First-principles data

HSEsol predicts that orthorhombic dithorium trisulfide (Pnma) has an E_form of -2.2 eV per atom. Experiment gives it a formation enthalpy of -1083.7 kJ/mol, or -2.2464 eV/atom (298 K).

PET-MAD (a learned potential that was trained on r2SCAN), at its own relaxed structure and not DFT's gives distorted-rutile niobium(IV) oxide (I4_1/a) an E_form of -2.8 eV per atom. Measurements on it find a formation enthalpy of -807 kJ/mol (tetragonal, 298 K).